With GGA-PBEsol, we obtain for K2CdZrO4 (I-4) a lowest ω<sub>opt</sub>(Γ) (< 0 if imaginary) of 84.01 cm⁻¹, an average high-frequency dielectric constant of 3.267, a directionally averaged long-wavelength refractive index of 1.808 and a birefringence (n<sub>e</sub> − n<sub>o</sub>) of -0.021.